First-principles data

CCSD(T)//ωB97X-D3(BJ) run on the gas-phase dissociative electron attachment e⁻ + CF2Cl2 → CF2Cl⁻ + Cl (remark: not checked against measurements) finished: thermochemical onset at 0 K = 1.40 eV